Simulation summary

DFT-r2SCAN gives Ba3Al2Ge3 in P-62m (spin-orbit: if heavy) a logarithmic mean energy of the phonons that couple of 11.7 meV, a London penetration depth without defects in r2SCAN, with any correction for spin-orbit coupling of 128 nm, a coherence length without defects in r2SCAN, with any correction for spin-orbit coupling of 2658 nm and a product of λ and the phonons' mean square energy in r2SCAN, with any correction for spin-orbit coupling of 113 meV².
DFT-r2SCAN gives Ag5Al6 in C2/m, no. 12 (spin-orbit: if heavy) a logarithmic mean energy of the phonons that couple of 14.2 meV, a London penetration depth without defects in r2SCAN, with any correction for spin-orbit coupling of 38 nm, a coherence length without defects in r2SCAN, with any correction for spin-orbit coupling of 2826 nm and a product of λ and the phonons' mean square energy in r2SCAN, with any correction for spin-orbit coupling of 177 meV².
DFT-PBEsol predicts that La3ZnO in Imma, no. 74 has a logarithmic mean energy of the phonons that couple of 8.4 meV, a London penetration depth without defects of 80 nm, a coherence length without defects of 711 nm and a product of λ and the phonons' mean square energy of 96 meV².
DFT-r2SCAN gives Y4ZnS3 in R-3m, no. 166 (spin-orbit: if heavy) a logarithmic mean energy of the phonons that couple of 15.7 meV, a London penetration depth without defects in r2SCAN, with any correction for spin-orbit coupling of 71 nm, a coherence length without defects in r2SCAN, with any correction for spin-orbit coupling of 221 nm, a spread of the superconducting gap over the Fermi surface in r2SCAN, with any correction for spin-orbit coupling of 41 % and a product of λ and the phonons' mean square energy in r2SCAN, with any correction for spin-orbit coupling of 205 meV².
DFT-PBEsol predicts that Sc4Ni2InSi4 in C2/m has a logarithmic mean energy of the phonons that couple of 22.1 meV and a product of λ and the phonons' mean square energy of 147 meV².
DFT-PBEsol predicts that PrPdAl in P-62m, no. 189 has a logarithmic mean energy of the phonons that couple of 12.8 meV, a London penetration depth without defects of 75 nm, a coherence length without defects of 349 nm and a product of λ and the phonons' mean square energy of 128 meV².
DFT-r2SCAN predicts that Nb2NiSi2 in C2/m, no. 12 (spin-orbit: if heavy) has a logarithmic mean energy of the phonons that couple of 22.7 meV and a product of λ and the phonons' mean square energy in r2SCAN, with any correction for spin-orbit coupling of 84 meV².
DFT-PBEsol gives In2Ga in I4/mcm a logarithmic mean energy of the phonons that couple of 5.8 meV, a London penetration depth without defects of 32 nm, a coherence length without defects of 192 nm, a spread of the superconducting gap over the Fermi surface of 22 % and a product of λ and the phonons' mean square energy of 75 meV².
DFT-PBEsol gives Pt7InGe2 in I4/mmm, no. 139 a logarithmic mean energy of the phonons that couple of 9.8 meV and a product of λ and the phonons' mean square energy of 53 meV².
DFT-PBEsol gives Mo3B2 in P4/mbm a logarithmic mean energy of the phonons that couple of 26.6 meV, a London penetration depth without defects of 44 nm, a coherence length without defects of 91 nm, a spread of the superconducting gap over the Fermi surface of 26 % and a product of λ and the phonons' mean square energy of 683 meV².
DFT-PBEsol predicts that Lu5SbTe5 in C2/m, no. 12 has a logarithmic mean energy of the phonons that couple of 9.4 meV and a product of λ and the phonons' mean square energy of 36 meV².